| Compound | Symmetry | System | Functional | Result |
|---|---|---|---|---|
| CsGeIBr₂ | No. 63 | - | hybrid DFT (HSE06) | computed band gap 1.07 eV |
| Cs₂Mo₃P₃ | No. 187 | - | r2SCAN+rVV10 | volume 26.2 Å³/atom |
| BaSiN₂ | No. 66 | - | DFT (r2SCAN) | static dielectric constant 15.3 |
| TlHg₂InTe₄ | No. 121 | - | r2SCAN+rVV10 | formation energy -0.20 eV/atom |
| Cu₃CdSeI₃ | No. 164 | - | r2SCAN+D4 | density-of-states mass of the electrons 0.37 mₑ; electrons' least distance to the next band, among the states near their edge 0.34 eV; electron mass in the lightest direction 0.25 mₑ; electron mass in the heaviest direction 2.44 mₑ; electrons' distance to the next band at their edge 0.38 eV; density-of-states mass of the holes 4.18 mₑ |
| CdAlBO₄ | No. 82 | - | DFT (r2SCAN) | formation energy -2.49 eV/atom |
| SnSb₂SeS₄ | No. 12 | without spin polarization | r2SCAN+rVV10 | computed band gap 1.21 eV |
| calcium phosphide | No. 62 | - | DFT (r2SCAN) | volume 25.3 Å³/atom |
| Bi₂InPSe₃ | No. 156 | - | rev-vdW-DF2 | density 7.07 g/cm³ |
| Cs₂KSc₃Hf₂S₁₀ | No. 8 | - | hybrid DFT (HSE06) | computed least direct gap 2.95 eV; computed band gap with spin-orbit coupling 2.55 eV |
| NaRe₃O₉ | No. 123 | - | DFT (r2SCAN) | net magnetic moment 0.00 μB/atom |
| AgLuTe₂ | No. 166 | - | DFT (r2SCAN) | net magnetic moment 0.00 μB/atom |